Simulation summary

YSc3Pt4Ag4 (space group Cm) | HSE12+SOC (remark: doubtful: it includes the strain energy of another functional's geometry) | energy relative to the composition-weighted average of YPtAg and ScPtAg in their Cmcm forms: 11.11 meV/atom